* reduced-density amorphous InGaZnO4 (ρ = 4.75 g cm⁻³), Ga atom (bonded to 4 O at 1.82 to 1.89 Å), sample 8, generated by quenching, no defect introduced: r2SCAN (remark: such values missed their lab check; a learned potential made the glass) gallium-71 quadrupolar coupling C_Q -19.7 MHz, η (EFG) 0.51